Simulation summary

| Compound | Symmetry | Case | Functional | Remark | Result |
|---|---|---|---|---|---|
| UBN | Cmcm | (100) surface plane, 5.3 Å thick film | PBEsol+SOC | - | density of electronic states g(E) within roughly 0.2 eV on either side of the Fermi level 1.938 states/eV per atom |
| Bi₂Se₂Te | Immm | (100) surface plane, 6.4 Å thick film | LDA | doubtful: it includes the strain energy of another functional's geometry | surface energy γ 0.62 J m⁻² |
| Ti₆ZrN₇ | I4/mmm | C replacing N (C_{N}) (site 1 of 4), 14.3% C doping | optB88-vdW | - | density of electronic states g(E) within roughly 0.4 eV on either side of the Fermi level 0.391 states/eV per atom |
| ZrTi4Fe5 | P4/mmm | - | HSEsol | - | computed E_gap 0.00 eV |